amorphous InGaZnO4 of low density (4.75 g/cm³), Ga atom (bonded to 4 O at 1.81 to 1.90 Å) (the lower in coupling of 2 such), defect-free, quenched sample 1
functional: r²SCAN with semicore states
remark: such values missed their lab check; a learned potential made the glass
quadrupole interaction constant C_Q of the ⁷¹Ga nucleus: -20.0 MHz